{"compound": "methyl-functionalized amorphous SiO2 (model of SiOCH) with 2.8 Si-CH3/nm² and 1.4 OH/nm²", "system": "reaction O-H* + MoO2Cl2 → O-MoO2Cl* + HCl at a full inhibitor layer of butylphosphonic acid (bound by BuPO3H2 + OH* → PC4H10O3* + H2O; 0.7 per nm²), in-plane cell area 1.45 nm², pressure of the gas 10 Pa", "method": "transition-state theory on rev-vdW-DF2//r²SCAN+rVV10", "remark": "not checked against measurements; an unconfirmed saddle; one patch of a glass that a learned potential made; the separated products may be too high; the slab may have a lower form; with estimated vibrations", "log10 of the net rate per site in s⁻¹, ignoring competing reactions (250 °C)": -7.9, "log10 of the net rate per site in s⁻¹, ignoring competing reactions (400 °C)": -6.2, "log10 of the net rate per site in s⁻¹, ignoring competing reactions (550 °C)": -5.1}
{"compound": "a-Si3N4 with 4.3 NH2/nm² and 4.3 NH/nm²", "system": "reaction N-H* + Ru(dmpd)2 → N-Ru(dmpd)* + Hdmpd (Ru(dmpd)2 = bis(2,4-dimethylpentadienyl)ruthenium) at a full inhibitor layer of acetic acid (bound by AcOH + NH2* → C2H3O2* + NH3; 4.3 per nm²), less one molecule per cell,, in-plane cell area 1.16 nm², pressure of the gas 10 Pa", "method": "transition-state theory on r²SCAN+rVV10", "remark": "not checked against measurements; a spectator ligand has slipped on or left its metal; its edge-sharing tetrahedra may be unusually reactive; one patch of a glass that a learned potential made; the slab has a lower form; with estimated vibrations", "log10 of the net rate per site in s⁻¹, ignoring competing reactions (150 °C)": -28.0, "log10 of the net rate per site in s⁻¹, ignoring competing reactions (250 °C)": -23.1, "log10 of the net rate per site in s⁻¹, ignoring competing reactions (350 °C)": -19.7}